Computed values

clean (0001) surface of cobalt in comparison with amorphous SiO2 bearing 4.1 OH per square nanometer, initial uptake of bis(cyclopentadienyl)cobalt after the inhibitor acetylacetone (enol) (100 Pa; a full layer wherever it stays), p_precursor = 10 Pa; transition-state theory on r2SCAN+rVV10 (no better than guessing on published processes) (remark: this method missed its lab check on sticking probabilities; first steps on ideal surfaces, not a film's selectivity; one patch of a glass that a learned potential made; the slab has a lower form; this approach missed its lab check on selectivity; uptake on Co(0001) may be too high); decadic logarithm of the uptake rate ratio r(Co(0001))/r(SiO2) at 150 °C: -26.4; decadic logarithm of the uptake rate ratio r(Co(0001))/r(SiO2) at 250 °C: -21.8; decadic logarithm of the uptake rate ratio r(Co(0001))/r(SiO2) at 350 °C: -18.4